Crystal, System, Functional, Result
gaseous AsHMe, name: hydrido(methyl)arsenic, ωB97M-V//ωB97X-D3(BJ), As 4p share of the orbital emptied by vertical ionization 95 %; H 1s share of the orbital emptied by vertical ionization 4 %; root-mean-square radius of the orbital emptied by vertical ionization 1.6 Å
gaseous AsF2, name: arsenic difluoride, ωB97M-V//ωB97X-D3(BJ), As 4p share of the orbital emptied by vertical ionization 82 %; F 2p share of the orbital emptied by vertical ionization 15 %; root-mean-square radius of the orbital emptied by vertical ionization 1.5 Å
gaseous AsCl2, name: arsenic dichloride, ωB97M-V//ωB97X-D3(BJ), As 4p share of the orbital emptied by vertical ionization 73 %; Cl 3p share of the orbital emptied by vertical ionization 24 %; root-mean-square radius of the orbital emptied by vertical ionization 1.7 Å